{"formula": "hydroxylated α-Al2O3(0001) surface with 15.3 bridging OH groups per nm²", "case": "surface O atom (bonded to Al, and to W of the adsorbate; 0.7 Å above the adsorbate-free surface's top heavy atom) beside the adsorbed product of the step O-H* + WCl5 → O-WCl4* + HCl, areal coverage of 0.73 per square nanometer", "xc": "PBEsol ΔSCF on r2SCAN+rVV10 geometries", "remark": "its lab check passed, but had no case like this; the product may have lower forms", "BE(O 1s) relative to E_vac of the surface prior to adsorption (single-line experimental calibration) [eV]": 536.33, "ΔEB(O 1s) relative to the substrate line [eV]": 1.99}
{"formula": "V_O–H complex near the a-La2O3/a-SiO2 interface", "case": "a-La2O3 side of interface 1, d = 2.4 Å", "xc": "r2SCAN meta-GGA", "remark": "one site in one model; a lower structure may be missing; the passivant doesn't stay bonded at the defect; an unsure charge correction; its depth differs with its charge; not checked against measurements", "energy of reaction for passivation, atoms referenced to H2 molecules, Fermi energy at midgap of a-La2O3 (negative = exothermic) [eV]": -0.93}
{"formula": "Si", "case": "pair made of substitutional Sn and F in an interstitial position, total magnetic moment 1 μB for q = 0 and 0 μB for q = -1, metastable configuration at q = 0", "xc": "HISS", "remark": "one charge is never the lowest (negative U); this method missed its lab check", "charge-state transition level (0/-1) referenced to the VBM [eV]": 0.41, "charge-state transition level (0/-1) under the CBM [eV]": 1.01}
{"formula": "bulk AlAs (F-43m) in which 3.12% of the aluminum sites are occupied by magnesium (impurity density 6.8×10²⁰ cm⁻³)", "case": "without spin-orbit coupling, periodic arrangement of neutral dopant atoms, undoped bulk r2SCAN cell dimensions", "xc": "LAK on r2SCAN geometries", "remark": "not checked against measurements", "M_rms·V_cell for dopant scattering of holes (q = 0.55 Å⁻¹, states 0.17 eV from Ev) [eV Å³]": 62}